First-principles data

Crystal; Space group; Case; Theory; WF [eV]
Mg4YPt2; P42/mnm; (001) surface, 8.9 Å film; DFT-HSE06; 3.8
AsOsZr(101̄0) surface; P6̄2m; 17.0 Å thick layer; DFT-PBEsol; 3.8